Simulation summary

ZnLaSi [#187] | optB88-vdW | volume per atom: 23.0 Å^3/atom
CaRb2Cl2I2 [#139], +1% (001) biaxial strain | DFT (r2SCAN) | min. optical phonon freq. at Γ (imag. as negative): 32.74 cm^-1 | mean electronic dielectric constant ε∞: 2.762 | static refractive index n(0) averaged over directions: 1.662 | birefringence (ne − no): 0.037
MoLi2NaF6 [#148], [0001] axis strained by +3%, remaining dimensions unchanged | DFT (PBEsol) (remark: without LO-TO splitting) | highest optical phonon frequency at Γ: 514 cm^-1
HgCd2S2Te [#44], +3% (010) biaxial strain | hybrid DFT (HSE06) | first-shell Hg bond distance (max.): 2.825 Å | strain along the (010) plane normal: -2.546 %
PbNb2O6 [C2/m] | PET-MAD-S 1.6 (machine-learned potential) | Voigt–Reuss–Hill shear modulus: 41.91 GPa | Young's modulus (Voigt–Reuss–Hill average): 108.4 GPa | Poisson's ratio νH in the Hill approximation: 0.293 | polycrystalline longitudinal sound velocity: 4.867 km/s | polycrystalline transverse sound velocity: 2.634 km/s | elastic Debye temperature θD: 355.4 K [lab value: PbNb2O6 (Amm2): Young's modulus 47 GPa (piezoelectric ceramic), longitudinal speed of sound 3300 m/s (piezoelectric transducer ceramic)]
Rb4OBrI [#107] | SevenNet-0 (machine-learned potential) | elastic constant C11: 24.95 GPa | elastic constant C12: 6.58 GPa | elastic constant C13: 7.80 GPa | elastic constant C33: 23.26 GPa | elastic constant C44: 0.22 GPa
PtTaS3Se [#156] | rVV10 | density of states within about 0.2 eV of the Fermi energy: 0.767 states/eV per atom
Co3Ir3CrV [#187] | DFT (r2SCAN) (remark: doubtful) | min. optical phonon freq. at Γ (imag. as negative): 98.28 cm^-1
HgAg2SiOTe3 [#8] | MACE-MPA-0 (machine-learned potential) | volume per atom: 29.7 Å^3/atom
ZnSr3N [#221] | mBEEF | volume per atom: 29.1 Å^3/atom
Ta2AgAl [I4/mmm] | hybrid DFT (HSE06) | min. optical phonon freq. at Γ (imag. as negative): 109.4 cm^-1
CdAlSbSe [R3m], -3.6% biaxial strain in the (0001) plane | DFT-LDA | computed smallest direct gap: 0.208 eV
Rb2SeCl4IBr [#107], +2.4% (110) biaxial strain | DFT (r2SCAN) | mean electronic dielectric constant ε∞: 3.688 | static refractive index n(0) averaged over directions: 1.921
BaSrAsI [R3m] | PET-OMat-S (machine-learned potential) | bulk modulus B0: 23 GPa
Fr5CuO2Se [P4/mmm] | hybrid DFT (HSE06) | computed band-gap energy: 1.51 eV
Ni2LuSi2 [#139] | PET-OMat-S (machine-learned potential) | volume per atom: 14.5 Å^3/atom